Simulation summary

crystal  method  remark  result
a-TiO₂-ZrO₂ (molar ratio 91:9)  r2SCAN+rVV10  a learned potential made the glass  density (d) 4.149 g/cm3; Young's modulus 126 GPa; average number of nearest neighbors per cation 5.87; average bond length d_avg 1.971 Å; formation energy -3.32 eV atom⁻¹
Ni₅₀B₃₀Ta₂₀ amorphous alloy  r²SCAN  a learned potential made the glass  density (d) 10.83 g/cm3; average bond length d_avg 2.442 Å; formation energy -0.250 eV atom⁻¹